Simulation summary

compound; symmetry; case; method; E_surf [J m-2]
HfFeAl; Amm2; (111) surface; r²SCAN; 2.22
Ti₂NbSi (titanium niobium silicide); Cmcm, no. 63; (130)-oriented surface; r²SCAN; 2.16
As1 Cu3 Te4(213) slab; I4̄2m, no. 121; -; r²SCAN; 0.34
As2 Cu1 Sb1(211) slab; I4̄2d, no. 122; -; r²SCAN+rVV10; 0.66
Ba2AgInO4; P4/mmm; (110) surface; r²SCAN; 0.80
Ta₃Sn intermetallic; Pm3̄n, no. 223; (321)-oriented surface; r²SCAN; 2.20
Co₃Al₂B₂ (cobalt aluminum boride); Cmmm, no. 65; (101)-oriented surface; r²SCAN; 1.80
Se12 Te17(101̄) slab; P1, no. 1; -; r²SCAN+rVV10; 0.19